Calculated properties

Pb₂Ti₄O₉F₂ (C2/m, no. 12), neutral O vacancy defect (Vac(O)) (site 3 of 5), 34-atom simulation cell, with respect to the elemental phases by MACE-MPA-0 (machine-learned potential) => formation energy 4.28 eV
MgSc3Pd2 (P4/mmm) by DFT-HSE06 => density of states within about 0.2 eV of the Fermi level 0.521 states/eV per atom
Sc₄FeAl₃(110) (P4/mmm, no. 123), film thickness 4.5 Å by DFT-r2SCAN => work function 3.10 eV
ordered InP₀.₂₅As₀.₇₅ (R3̄m, no. 166) by DFT-PBEsol => density of states within about 0.2 eV of the Fermi level 0.558 states/eV per atom, shear modulus (Hill average) 28.70 GPa, Young's modulus (Hill average) 76.29 GPa, elastic constant C11 112.1 GPa, elastic constant C12 49.23 GPa, elastic constant C13 62.45 GPa
KAg₂ (P6₃/mmc, no. 194), La replacing K (La(K)), 1 in every 12 substituted by WC (remark: doubtful: it includes the strain energy of another functional's geometry) => substitution energy -0.57 eV
ScZn2Ga2 (I4/mmm), (100) surface, 7.8 Å film by HISS (remark: doubtful) => density of states within about 0.2 eV of the Fermi level 0.361 states/eV per atom
ScIn3S6 (P21/m), Sn substituting for Sc, 1 in 4 by DFT-r2SCAN => lattice constant a 10.68 Å, lattice constant b 3.814 Å, lattice constant c 11.31 Å, change in volume per atom 1.711 %
Ga₂AlB₃As₆ (Cm, no. 8), neutral B self-interstitial (Bᵢ), 48-atom simulation cell by PBEsol+D3(BJ) (remark: doubtful: the moment doesn't fit the electron count, so bands are partly filled on this k-mesh) => net spin moment of the cell 0.667 μB, largest spin moment on one atom 0.064 μB
ZrVN₂ (P3m1, no. 156), Nb replacing Zr (Nb(Zr)) (site 1 of 3), 16.7% Nb doping by DFT (LDA) => density of states within about 0.4 eV of the Fermi level 0.621 states/eV per atom
TaNbSn (I4mm), (100) surface, 8.8 Å film by DFT-PBEsol => surface energy 2.27 J/m2
Zr₃CoGe₂(001) (Pnma, no. 62), film thickness 5.2 Å by DFT-PBEsol => work function 3.93 eV
Ag5Cu, (010) film, about 8 Å thick ({11-20} on the underlying hexagonal axes), with Au for the outermost Ag by DFT-PBEsol => density of states within about 0.2 eV of the Fermi level 0.288 states/eV per atom
Y₄PtGa₁₂ (Im3̄m, no. 229), Sn replacing Ga (Sn(Ga)) (12-fold site), 1 in every 24 substituted by DFT-r2SCAN => lattice constant a 8.618 Å, mean distance from the doped site to its 12 nearest neighbours 3.010 Å, change in volume per atom 1.625 %
Cu6Ag4ZnCd (Amm2) by rMS-RPBEl => density of states within about 0.4 eV of the Fermi level 0.286 states/eV per atom
Co₂Cu₅(100) (C2/m, no. 12), film thickness 4.1 Å by DFT-HSE06 => calculated band gap 0.00 eV
ordered Mg₂IrGe₀.₅Si₀.₅ (P6̄m2, no. 187), Sb replacing Ge (Sb(Ge)), 1 in every 4 substituted by DFT-HSE06 => density of states within about 0.4 eV of the Fermi level 0.179 states/eV per atom
Ca₃ZnO (R3̄m, no. 166), In replacing Zn (In(Zn)), 1 in every 7 substituted by r²SCAN+rVV10 => substitution energy -1.25 eV
In₄Sn₃O₁₂ (P1, no. 1) by DFT-PBEsol => onset of strong absorption (10 per μm) 3.022 eV, reflectance at 589 nm 17.25 %, refractive index at 589 nm 2.401, extinction coefficient at 589 nm 0.198, refractive index at 193 nm 2.168, extinction coefficient at 193 nm 0.753
ZrCuAl (P-6m2) by SOGGA => density of states within about 0.4 eV of the Fermi level 0.613 states/eV per atom
ordered In₀.₅Ga₁.₅BAs₃ (Pm, no. 6) by GAM => density of states within about 0.4 eV of the Fermi level 0.053 states/eV per atom
ZrAuGa2 (P4/mmm), neutral Ga vacancy, 32-atom cell by DFT-PBEsol => density of states within about 0.4 eV of the Fermi level 0.445 states/eV per atom
chalcopyrite copper indium selenide (I4̄2d, no. 122), Ni replacing Cu (Ni(Cu)), 1 in every 8 substituted by HSE12s => calculated widest gap near the Fermi level 0.760 eV, calculated gap between filled and empty levels 0.760 eV, net spin moment of the cell 1.001 μB, largest spin moment on one atom 0.960 μB [experiment: undoped CuInSe2 (chalcopyrite, I-42d): band gap 1.04 eV (300 K)]
TiSn₃S₅Se₃ (P1, no. 1), neutral Se vacancy defect (Vac(Se)) (site 2 of 3), 24-atom simulation cell, with respect to the elemental phases by rVV10 => formation energy 0.92 eV
W2MoVS8 (Imm2), P substituting for S (site 3 of 4), 1 in 16 by r²SCAN-L => density of states within about 0.4 eV of the Fermi level 0.420 states/eV per atom